{"formula": "HfAl5", "sg": "Cmmm, #65", "case": "+1% uniaxial strain along [001]", "xc": "vdW-DF-cx", "density of states within about 0.2 eV of the Fermi energy [states/eV per atom]": 0.540, "total energy per atom referenced to zero strain [meV per atom]": 0.471, "uniaxial tensile stress (negative in compression) [GPa]": 0.724}
{"formula": "Pb3GeSn2", "sg": "P3m1", "xc": "WC", "density of states within about 0.2 eV of the Fermi energy [states/eV per atom]": 0.199}
{"formula": "Ca2P", "sg": "I41/amd, #141", "xc": "DFT-LDA", "density of states within about 0.2 eV of the Fermi energy [states/eV per atom]": 0.926}
{"formula": "Ga2NSb", "sg": "Pmc21, #26", "xc": "DFT (PBEsol)", "density of states within about 0.2 eV of the Fermi energy [states/eV per atom]": 0.226}
{"formula": "CdLa3O", "sg": "Pm-3m, #221", "case": "-1% uniaxial strain along [110]", "xc": "r2SCAN+D3(BJ)", "remark": "doubtful", "density of states within about 0.2 eV of the Fermi energy [states/eV per atom]": 0.606}
{"formula": "Fe2Ni3Ag", "sg": "P4/mmm, #123", "xc": "WC", "density of states within about 0.2 eV of the Fermi energy [states/eV per atom]": 0.780, "spin polarisation near the Fermi level [%]": -52.91, "maximum local spin moment [Bohr magnetons]": 2.600}
{"formula": "SrCdZn2In", "sg": "Imm2, #44", "xc": "WC", "density of states within about 0.2 eV of the Fermi energy [states/eV per atom]": 0.471}
{"formula": "W3Ni2", "sg": "C2/m, #12", "xc": "rev-vdW-DF2", "density of states within about 0.2 eV of the Fermi energy [states/eV per atom]": 0.509}